First-principles data

DD-r2SCANH gives trigonal Al$_3$B$_3$N$_3$SbP$_2$ (P31m, No. 157) (+1.5% biaxial strain in the (0001) plane, other dimensions held) an E$_{onset}$ (α = 10 μm⁻¹) of 3.338 eV, an optical reflectance for 589 nm light of 23.93 %, a refractive index at 589 nm of 2.915, an absorption index k at 589 nm of 0.044, a refractive index at 193 nm of 2.490 and an absorption index k at 193 nm of 1.702.

TM predicts that trigonal SbTeBr (P3m1, No. 156) has an E$_{onset}$ (α = 10 μm⁻¹) of 1.768 eV, an optical reflectance for 589 nm light of 43.05 %, a refractive index at 589 nm of 4.554, an absorption index k at 589 nm of 1.066, a refractive index at 193 nm of 0.636 and an absorption index k at 193 nm of 1.379.

HSE06 hybrid DFT gives monoclinic Bi$_2$AsS$_2$ (C2/m, No. 12) an E$_{onset}$ (α = 10 μm⁻¹) of 1.675 eV, an optical reflectance for 589 nm light of 39.41 %, a refractive index at 589 nm of 4.253, an absorption index k at 589 nm of 0.695, a refractive index at 193 nm of 1.054 and an absorption index k at 193 nm of 2.319.

M08-SO gives tetragonal SrCuSF (P4/nmm, No. 129) an E$_{onset}$ (α = 10 μm⁻¹) of 5.988 eV, an optical reflectance for 589 nm light of 11.04 %, a refractive index at 589 nm of 1.995, an absorption index k at 589 nm of 0.000, a refractive index at 193 nm of 2.582 and an absorption index k at 193 nm of 0.269.